With HSE06 hybrid DFT, we obtain for a C_As center in CuAl3As2Se2 [P-4m2] a trap level Et − Ev (0/1−) of 0.14 eV and a trap depth Ec − Et (0/1−) of 1.89 eV. With HSE06 hybrid DFT, we obtain for F on O's site next to Nb on Hf's site in monoclinic HfO2 [P21/c] (remark: some electrons of F_O–Nb_Hf(-3) may be the host's own) a trap level Et − Ev (0/3−) of 5.57 eV and a trap depth Ec − Et (0/3−) of 0.11 eV. With HSE06 hybrid DFT, we obtain for the Vac_Si-H_i complex in Si2N2O (disilicon dinitride oxide) [Cmc2_1] (remark: v_Si–H_i(-3) may not be converged) a trap level Et − Ev (2−/3−) of 3.42 eV and a trap depth Ec − Et (2−/3−) of 3.19 eV. Calculations on Cr on Al's site in chalcopyrite AgAlS2 [I-42d] with DD-RSH-CAM yield a trap level Et − Ev (1+/0) of 0.36 eV, a trap depth Ec − Et (1+/0) of 3.49 eV, a trap level Et − Ev (0/1−) of 1.62 eV and a trap depth Ec − Et (0/1−) of 2.23 eV. With r²SCAN with HSE06 band edges, we obtain for a Vac_In center in CaIn2O4 (calcium indate) [Fd-3m] a trap level Et − Ev (2−/3−) of 2.33 eV and a trap depth Ec − Et (2−/3−) of 1.23 eV. Calculations on a F_O center in AlVO4 (aluminium vanadate) [C2/m] (atomic position 4i: 0.14, 0, 0.01) with HSE06 hybrid DFT (remark: further charges may be stable) yield a trap level Et − Ev (1+/0) of 2.11 eV and a trap depth Ec − Et (1+/0) of 1.76 eV. With HSE06 hybrid DFT, we obtain for interstitial O in LaSb3O9 [Cmcm] a trap level Et − Ev (2+/1+) of 0.78 eV, a trap depth Ec − Et (2+/1+) of 2.73 eV, a trap level Et − Ev (1+/0) of 1.69 eV, a trap depth Ec − Et (1+/0) of 1.82 eV, a trap level Et − Ev (0/2−) of 2.69 eV and a trap depth Ec − Et (0/2−) of 0.82 eV. Calculations on the Al_Ga-B_Ga complex in α-gallium nitride with HSE06 hybrid DFT yield a trap level Et − Ev (1+/0) of 0.12 eV and a trap depth Ec − Et (1+/0) of 3.08 eV.